Calculated properties

Formula  Symmetry  System  Theory  Room-temperature resistivity [micro-ohm cm]
CuAl2-type Ta2Ni  -  -  DFT (r2SCAN)  40.9
VWCu2  Cmmm  at the lattice parameters of VWIr2  DFT (r2SCAN)  38.6